aluminium nitride (AlN), germanium-on-aluminum substitution, using elemental reference phases for the atomic chemical potentials / rev-vdW-DF2 with HSE06 band edges (remark: not checked against measurements) / midgap formation energy 3.03 eV / favoured charge state with the Fermi energy at the middle of the band gap 1 e
gallium monoarsenide (GaAs), interstitial fluorine, using elemental reference phases for the atomic chemical potentials / r²SCAN with HSE06 band edges (remark: a lower state may be missing; not checked against measurements) / midgap formation energy -2.18 eV / favoured charge state with the Fermi energy at the middle of the band gap -1 e
IGZO (ZnInGaO4) (space group R3m), zirconium-on-zinc substitution, using elemental reference phases for the atomic chemical potentials / r²SCAN with HSE06 band edges (remark: not checked against measurements) / midgap formation energy -6.55 eV / favoured charge state with the Fermi energy at the middle of the band gap 2 e
zinc monoxide (ZnO), rhodium-on-zinc substitution, using elemental reference phases for the atomic chemical potentials / r²SCAN with HSE06 band edges (remark: not checked against measurements) / midgap formation energy 3.78 eV / favoured charge state with the Fermi energy at the middle of the band gap 1 e
alpha-gallium sesquioxide, chlorine-on-oxygen substitution, using elemental reference phases for the atomic chemical potentials / HSE06 (remark: not checked against measurements) / midgap formation energy 3.08 eV / favoured charge state with the Fermi energy at the middle of the band gap 1 e / defect formation energy at the valence band maximum (q = +1) 0.76 eV
ceria (ceric oxide), titanium-on-cerium substitution, using elemental reference phases for the atomic chemical potentials / rev-vdW-DF2 with HSE06 band edges (remark: not checked against measurements) / midgap formation energy 2.79 eV / favoured charge state with the Fermi energy at the middle of the band gap 0.00 e
ZrO2 (space group Pca21), interstitial Ag, with the pure elements as reservoirs / HSE06 (remark: a lower state may be missing; not checked against measurements) / midgap formation energy 5.46 eV / favoured charge state with the Fermi energy at the middle of the band gap 1 e / defect formation energy at the valence band maximum (q = +3) 0.48 eV / defect formation energy at the valence band maximum (q = +2) 1.35 eV / defect formation energy at the valence band maximum (q = +1) 2.69 eV / defect formation energy at the valence band maximum (q = -1) 11.41 eV
cubic diamond (carbon), substitutional lithium, using elemental reference phases for the atomic chemical potentials / r²SCAN with HSE06 band edges (remark: not checked against measurements) / midgap formation energy 7.95 eV / favoured charge state with the Fermi energy at the middle of the band gap -1 e
polar orthorhombic hafnium(IV) oxide (space group Pca2_1), ruthenium-on-hafnium substitution, using elemental reference phases for the atomic chemical potentials / r²SCAN with HSE06 band edges (remark: not checked against measurements) / midgap formation energy 9.11 eV / favoured charge state with the Fermi energy at the middle of the band gap -1 e
diamond cubic Si (space group Fd-3m), interstitial vanadium (V, which isn't a vacancy), with the pure elements as reservoirs / rev-vdW-DF2 with HSE06 band edges (remark: a lower state may be missing; not checked against measurements) / midgap formation energy 1.94 eV / favoured charge state with the Fermi energy at the middle of the band gap 0.00 e
diarsenic triselenide (As2Se3) (space group C2/m), interstitial carbon, using elemental reference phases for the atomic chemical potentials / rev-vdW-DF2 with HSE06 band edges (remark: a lower state may be missing; not checked against measurements) / midgap formation energy 3.24 eV / favoured charge state with the Fermi energy at the middle of the band gap -2 e
ordered Ga0.125Al0.875N (space group Cm), ruthenium-on-aluminum substitution, ordered alloy, 4-fold N-coordinated 4b site, mean host bond length 1.89 Å, pure-element chemical potentials / r²SCAN with HSE06 band edges (remark: not checked against measurements) / midgap formation energy 6.58 eV / favoured charge state with the Fermi energy at the middle of the band gap 1 e
c-boron nitride, interstitial arsenic, using elemental reference phases for the atomic chemical potentials / HSE06 (remark: a lower state may be missing; not converged with the cell's size; the guest may have taken a host atom's site; not checked against measurements) / midgap formation energy 17.21 eV / favoured charge state with the Fermi energy at the middle of the band gap 0.00 e / defect formation energy at the valence band maximum (q = +1) 14.43 eV / defect formation energy at the valence band maximum (q = 0) 17.21 eV / defect formation energy at the valence band maximum (q = -1) 20.31 eV
rhombohedral barium metatitanate, lanthanum-on-titanium substitution, using elemental reference phases for the atomic chemical potentials / HSE06 (remark: a hybrid suits this metal reservoir poorly; not checked against measurements) / midgap formation energy 2.35 eV / favoured charge state with the Fermi energy at the middle of the band gap -1 e / defect formation energy at the valence band maximum (q = 0) 3.92 eV / defect formation energy at the valence band maximum (q = -1) 4.50 eV
ordered In0.75Al0.25As (space group P-43m), interstitial boron, ordered structure, atoms exchanged with the bulk elements / r²SCAN+rVV10 with HSE06 band edges (remark: a lower state may be missing; not checked against measurements) / midgap formation energy 3.24 eV / favoured charge state with the Fermi energy at the middle of the band gap 1 e
alpha-quartz silicon(IV) oxide (space group P3_221), carbon-on-silicon substitution, using elemental reference phases for the atomic chemical potentials / rev-vdW-DF2 with HSE06 band edges (remark: not checked against measurements) / midgap formation energy 6.36 eV / favoured charge state with the Fermi energy at the middle of the band gap 0.00 e